HSE06 hybrid DFT predicts that EuGaTeO6 (space group P312) has a calculated lowest direct bandgap of 3.31 eV.
HSE06 hybrid DFT predicts that tetragonal CrHfTiO6 (space group P4_2nm, No. 102) has a calculated lowest direct bandgap of 1.76 eV and a calculated Eg (with SOC) of 1.72 eV.
HSE06 hybrid DFT predicts that orthorhombic LiSb3O4Br2 (space group Amm2, No. 38) has a calculated lowest direct bandgap of 3.50 eV, a calculated Eg (with SOC) of 2.43 eV and a calculated spin-orbit-corrected direct band-gap energy of 3.42 eV.
HSE06 hybrid DFT gives monoclinic Rb3LiPu2O6 (space group C2/m, No. 12) a calculated lowest direct bandgap of 2.80 eV.
HSE06 hybrid DFT gives tetragonal Tl4HgF4 (space group I4/m, No. 87) a calculated lowest direct bandgap of 3.18 eV, a calculated Eg (with SOC) of 2.34 eV and a calculated spin-orbit-corrected direct band-gap energy of 3.07 eV.
HSE06 hybrid DFT predicts that rhombohedral SnGeO3 (space group R-3, No. 148) has a calculated lowest direct bandgap of 3.94 eV, a calculated Eg (with SOC) of 2.80 eV and a calculated spin-orbit-corrected direct band-gap energy of 3.93 eV.
HSE06 hybrid DFT gives Rb2MnSiS4 (space group Fddd) a calculated lowest direct bandgap of 4.05 eV.
HSE06 hybrid DFT predicts that trigonal RbNaUCl6 (space group P-31c, No. 163) has a calculated lowest direct bandgap of 3.33 eV.
HSE06 hybrid DFT gives orthorhombic KPaPuS4 (space group Imma, No. 74) a calculated lowest direct bandgap of 1.77 eV.
HSE06 hybrid DFT gives Y2CS (space group R-3m) a calculated lowest direct bandgap of 0.74 eV, a calculated Eg (with SOC) of 0.41 eV and a calculated spin-orbit-corrected direct band-gap energy of 0.73 eV.
HSE06 hybrid DFT gives rhombohedral Li3Y3HfSe8 (space group R-3m, No. 166) a calculated lowest direct bandgap of 2.12 eV, a calculated Eg (with SOC) of 1.97 eV and a calculated spin-orbit-corrected direct band-gap energy of 1.97 eV.
HSE06 hybrid DFT predicts that half-Heusler VCoGe has a calculated lowest direct bandgap of 2.13 eV and a calculated Eg (with SOC) of 1.60 eV.
HSE06 hybrid DFT gives tetragonal AlRhO4 (space group I4_1md, No. 109) a calculated lowest direct bandgap of 0.93 eV.
HSE06 hybrid DFT predicts that monoclinic NaMn(CO3)(PO4) (space group P2_1, No. 4) has a calculated lowest direct bandgap of 3.56 eV.
r2SCAN+rVV10 predicts that Ra2AsCl (space group R-3m) has a calculated lowest direct bandgap of 1.35 eV and a calculated Eg (with SOC) of 1.26 eV.
HSE06 hybrid DFT gives Ag2CdZnF8 (space group P-1) a calculated lowest direct bandgap of 2.81 eV.
HSE06 hybrid DFT gives orthorhombic RbBeF3 (space group P2_12_12_1, No. 19) a calculated lowest direct bandgap of 9.12 eV and a calculated Eg (with SOC) of 9.10 eV.
HSE06 hybrid DFT predicts that trigonal RbK3Zn2H8 (space group P-3m1, No. 164) has a calculated lowest direct bandgap of 4.26 eV and a calculated Eg (with SOC) of 4.26 eV.
HSE06 hybrid DFT gives orthorhombic Rb2MnSe2 (space group Ibam, No. 72) a calculated lowest direct bandgap of 3.29 eV.
HSE06 hybrid DFT predicts that Ag2O(SeO4) (space group Pnnm) has a calculated lowest direct bandgap of 1.31 eV.
HSE06 hybrid DFT gives tetragonal AgPdPtF6 (space group P4_2nm, No. 102) a calculated lowest direct bandgap of 1.25 eV.
HSE06 hybrid DFT predicts that orthorhombic Sc2O2S (space group Fddd, No. 70) has a calculated lowest direct bandgap of 3.73 eV and a calculated Eg (with SOC) of 3.71 eV.
HSE06 hybrid DFT gives monoclinic AgPd(SO4)2 (space group C2/m, No. 12) a calculated lowest direct bandgap of 1.31 eV.
HSE06 hybrid DFT predicts that C12H15N3O7S (space group P21) has a calculated lowest direct bandgap of 3.49 eV and a calculated Eg (with SOC) of 3.49 eV.
HSE06 hybrid DFT gives triclinic SrLaMnSnO6 (space group P1, No. 1) a calculated lowest direct bandgap of 2.37 eV and a calculated Eg (with SOC) of 2.23 eV.
r2SCAN+rVV10 predicts that Mn2PtSe6 (space group C2/m) has a calculated lowest direct bandgap of 0.29 eV and a calculated Eg (with SOC) of 0.09 eV.
r2SCAN meta-GGA gives Na2DyMoO4(PO4) (space group Ibca) (remark: 4f levels left out) a calculated lowest direct bandgap of 4.64 eV.
HSE06 hybrid DFT gives K2Ag2HfTe4 (space group C222) a calculated lowest direct bandgap of 2.16 eV, a calculated Eg (with SOC) of 1.98 eV and a calculated spin-orbit-corrected direct band-gap energy of 2.14 eV.
HSE06 hybrid DFT gives triclinic Ca2CoFeO6 (space group P-1, No. 2) a calculated lowest direct bandgap of 0.73 eV.
HSE06 hybrid DFT predicts that monoclinic Tl2Zr2SnSe6 (space group C2/m, No. 12) has a calculated lowest direct bandgap of 1.81 eV, a calculated Eg (with SOC) of 1.44 eV and a calculated spin-orbit-corrected direct band-gap energy of 1.77 eV.
HSE06 hybrid DFT gives YClF2 (space group Cmcm) a calculated lowest direct bandgap of 6.68 eV and a calculated Eg (with SOC) of 6.54 eV.
HSE06 hybrid DFT gives trigonal Sr6N3HI2 (space group P-3m1, No. 164) a calculated lowest direct bandgap of 2.87 eV, a calculated Eg (with SOC) of 2.86 eV and a calculated spin-orbit-corrected direct band-gap energy of 2.86 eV.